Compound & Space group & Case & Theory & Result \\
\hline
O$_5$SiSnSr & C2/c & - & DFT (r2SCAN) & rms displacement along one axis at 0 K (Sr) 0.045 Å; rms displacement along one axis at 0 K (Sn) 0.030 Å; rms displacement along one axis at 0 K (Si) 0.040 Å; rms displacement along one axis at 0 K (O) 0.056 Å \\
O$_9$P$_2$Sr$_2$Ti & Cc & 300 K & DFT (r2SCAN) & lattice thermal conductivity (a) 2.4 W/(m K); lattice thermal conductivity (b) 1.6 W/(m K); lattice thermal conductivity (c) 2.3 W/(m K) \\